Simulation summary

At the r2SCAN, harmonic level, LiLuO2 [Pnma] (element: Li) shows a 1D u_rms(Li) at 298 K (r2SCAN) of 0.110 Å.